At the HSEsol level, AlPt2Ti3 [P4/mmm, no. 123] shows a calculated band gap of 0.00 eV.